[DFT-LDA] BiCrO3 (Pm-3m) (remark: not the ground state; doubtful: it includes the strain energy of another functional's geometry): formation energy per atom = -1.8 eV atom⁻¹
[TM] SnZr3Si (Cmmm): formation energy per atom = -0.8 eV atom⁻¹